Computed values

| Crystal | Symmetry | Method | Remark | Enthalpy of formation [eV per atom] |
|---|---|---|---|---|
| La₁₂PdAuIn₄ | P-62m | r²SCAN | - | -0.50 |
| VAl2Mo2C5 | R3m | SCAN+rVV10 | doubtful: it includes the strain energy of another functional's geometry | 0.04 |
| AsPTe₂S₄ | P1 | r²SCAN | doubtful: it includes the strain energy of another functional's geometry | -0.07 |
| PtAg₅ | C2/m | SevenNet-0 (machine-learned potential) | - | 0.01 |
| CsAgS₃ | C2/c | DFT-LDA | doubtful: it includes the strain energy of another functional's geometry | -0.57 |
| K2NiF4-type calcium orthogermanate | - | HSE | - | -2.57 |
| TiSiC₂ | Pmc2₁ | HSE | doubtful: it includes the strain energy of another functional's geometry | -0.22 |
| LaLiCu₂Ni₂ | P-3m1 | GGA-PBEsol | - | -0.06 |
| ScAuSn | P-6m2 | OFR2 | - | -0.64 |
| Ta₄MoSe₁₀ | R3m | rVV10 | - | -0.70 |
| RbReO₃Cl | P2₁/m | TM | doubtful: it includes the strain energy of another functional's geometry | -1.43 |
| LiBiSi₂O₆ | R3 | SOGGA | - | -2.20 |
| Zn2Si | Fm-3m | TM | - | 0.13 |
| Na₂MgI₄ | Cmmm | r²SCAN | - | -1.50 |
| Mg4Pt2Ag | R-3m | HSE | doubtful: it includes the strain energy of another functional's geometry | -0.68 |
| SnClI₃ | P6₃mc | r2SCAN-L | doubtful: it includes the strain energy of another functional's geometry | -0.70 |
| Sr₃HfZrO₇ | I4mm | revTPSS | doubtful: it includes the strain energy of another functional's geometry | -3.26 |
| CsMnOsO₆ | P-31m | MS-PBEl | doubtful: it includes the strain energy of another functional's geometry | -1.16 |
| Ba₅Mg | P-62m | r²SCAN | - | 0.07 |
| SnCd₆S₃Se₄ | R3m | GGA-PBEsol | - | -0.49 |
| PuRu₃C | Pm-3m | PET-OMat-S (machine-learned potential) | - | -0.07 |
| CdZn3Te4 | P-4m2 | MACE-MPA-0 (machine-learned potential) | - | -0.49 |
| Au₃Cu₂ | R-3m | GGA-PBEsol | - | 0.04 |
| TaW₄V₄ | I4/mmm | r2SCAN+rVV10 | - | -0.05 |
| C₄H₁₀F₄PbS₂ | P2₁/c | DFT-LDA | - | -0.75 |
| CdPbCu₄O₆ | Pmm2 | GGA-PBEsol | - | -0.71 |
| Hf₂Cu₂SnSiAs₂ | P-4m2 | r2SCAN+SOC | - | -0.46 |
| Hf2MoSe4Te2 | P-6m2 | rev-vdW-DF2 | - | -0.86 |
| HfZr₂MoTe₈ | C2/m | r2SCAN+rVV10 | - | -0.75 |
| C₂₆H₁₂Se₈ | P-1 | r2SCAN+D3(BJ) | - | 0.18 |
| TiRh₄In₃ | I4/mmm | r²SCAN | - | -0.64 |
| WCo₃CuAl₃ | P4mm | HSE | doubtful: it includes the strain energy of another functional's geometry | -0.06 |